DFT results

Formula & Symmetry & Case & Theory & Result \\
\hline
triclinic Au$_{2}$P$_{2}$Se$_{3}$S & P1 & - & PBEsol+D3(BJ) & density of states within about 0.2 eV of the Fermi level 0.153 states/eV per atom \\
tetragonal SrPtGa$_{2}$Si & I4mm & - & rMS-RPBEl & density of states within about 0.2 eV of the Fermi level 0.394 states/eV per atom \\
tetragonal CaTi$_{2}$Ir$_{2}$ & I4/mmm & - & PBEsol & density of states within about 0.2 eV of the Fermi level 0.807 states/eV per atom; shear modulus (Hill average) 36.30 GPa; Young's modulus (Hill average) 100.2 GPa; elastic constant C11 163.2 GPa; elastic constant C12 128.0 GPa; elastic constant C13 111.9 GPa \\
Ta4NbN5 & P-6m2 & - & r2SCAN & density of states within about 0.2 eV of the Fermi level 0.030 states/eV per atom \\
trigonal Y$_{3}$SbTe$_{2}$ & P$\bar{3}$m1 & - & HSE06 & density of states within about 0.2 eV of the Fermi level 0.401 states/eV per atom \\
rhombohedral Zn$_{5}$Pb & R32 & on the lattice of Ni5Pb & PBEsol & density of states within about 0.2 eV of the Fermi level 0.293 states/eV per atom \\
rhombohedral Hg$_{2}$Cu$_{3}$S$_{3}$Te$_{2}$ & R3m & - & WC & density of states within about 0.2 eV of the Fermi level 0.619 states/eV per atom \\
Ba2CrO4 & I4/mmm & - & LDA+U & density of states within about 0.2 eV of the Fermi level 0.431 states/eV per atom; spin polarisation near the Fermi level 100 %; largest spin moment on one atom 2.092 μB \\
monoclinic PbHg$_{4}$S$_{3}$Se$_{2}$ & C2/m & on the lattice of PbCd4S3Se2 & r2SCAN & density of states within about 0.2 eV of the Fermi level 0.105 states/eV per atom \\
cubic ZrAgCuSn & F$\bar{4}$3m & on the lattice of ZrRhCuSn & PBEsol & density of states within about 0.2 eV of the Fermi level 0.464 states/eV per atom; mean Fermi velocity 4.555 10⁵ m/s \\
trigonal BaSrZn$_{2}$Sn$_{2}$ & P$\bar{3}$m1 & - & SG4 & density of states within about 0.2 eV of the Fermi level 0.247 states/eV per atom \\
trigonal CaInGe & P3m1 & - & PBEsol & density of states within about 0.2 eV of the Fermi level 0.346 states/eV per atom; mean Fermi velocity 6.427 10⁵ m/s; shear modulus (Hill average) 26.72 GPa; Young's modulus (Hill average) 66.75 GPa; elastic constant C11 105.1 GPa; elastic constant C12 33.81 GPa \\